Crystal & Symmetry & Theory & V/N [Å³ per atom] \\
\hline
yttrium nickel boride (Y$_{2}$Ni$_{3}$B$_{6}$) & Cmmm & DFT (r2SCAN) & 10 \\
intermetallic YIn$_{6}$ & P4/nbm & DFT (r2SCAN) & 26 \\